First-principles data

Within DD-PBE0 on HSE06 geometries, a P dopant on a Si site neighboring F at an interstitial site in alpha-quartz silica in P3221 (charge +1, spin 1/2, about C1 symmetry, nucleus: O with 2 Si at 1.60 to 1.61 Å, 2.58 Å from the atom with the most spin) (remark: HSE06, which gave the structure, may spread the hole too far) is found to have an isotropic hyperfine parameter a for ¹⁷O of -8.22 MHz, an anisotropic ¹⁷O hyperfine coupling constant b (A∥ = a + 2b) of -4.50 MHz, an eQV_zz/h at the ¹⁷O nucleus of -5.50 MHz and a net unpaired spin inside the atomic Voronoi polyhedron of 0.022 electrons.
N on O's site next to N on O's site in monoclinic HfO2 in P21/c (charge +3, spin 1/2, on the O site with 3 Hf at a mean 2.08 Å and the O site with 3 Hf at a mean 2.08 Å, about C1 symmetry, nucleus: O with 4 Hf at 2.03 to 2.32 Å, 3.59 Å from the atom with the most spin) was studied in r²SCAN on HSE06 geometries (remark: in a test radical the isotropic part was over 25% off the all-electron value), where its isotropic hyperfine parameter a for ¹⁷O equals -4.02 MHz and its anisotropic ¹⁷O hyperfine coupling constant b (A∥ = a + 2b) equals -1.82 MHz.